First-principles data

r2SCAN meta-GGA gives a recoiling Al atom in AlF₃ (176-atom α-AlF₃ supercell at 0 K, 6-fold F-coordinated recoil atom, v ∥ [1 -0.81 -0.19 0.09], 38° to the nearest bond, b = 1.0 Å for the F atom 3.4 Å ahead, one trajectory, T_recoil = 42.8 eV) (remark: not checked against measurements) a trajectory maximum of E_pot − E_pot(perfect crystal) of 29.43 eV. RPBE on r2SCAN geometries predicts that a recoiling N atom in GaN [P63mc] (wurtzite structure, bonded to 4 Ga, 192-atom cell at 0 K, kicked about 3° off the line of one of its bonds, away from that neighbour, 68° from pointing at a bonded neighbour, 107° from the c axis, on a line that passes 1.4 Å from the N atom 4.3 Å ahead, one trajectory after a recoil of 17.2 eV) (remark: not checked against measurements) has a trajectory maximum of E_pot − E_pot(perfect crystal) of 13.26 eV.